Computed values

DFT-r2SCAN gives barium indate [#25] an average Bader charge of Ba of 1.56 e, an average Bader charge of In of 1.83 e and an average Bader charge of O of -1.36 e.

DFT-r2SCAN gives NiPd6In [P4/mmm] an average Bader charge of Ni of 0.41 e, an average Bader charge of Pd of -0.21 e and an average Bader charge of In of 0.85 e.

r2SCAN+rVV10 gives C10H12Br4O [#4] an average Bader charge of C of 0.05 e, an average Bader charge of H of 0.08 e, an average Bader charge of O of -1.18 e and an average Bader charge of Br of -0.06 e.

DFT-r2SCAN gives CoBe2 [#63] an average Bader charge of Co of -3.01 e and an average Bader charge of Be of 1.50 e.